Simulation summary

Crystal & Symmetry & Case & Theory & Mean linear thermal expansion from 300 K to 1600 K in dynamics under a universal potential [10⁻⁶/K] \\
\hline
Pt2MoO7 & P21/c & temperature: 1600 & PET-MAD, by classical dynamics & 7.8 \\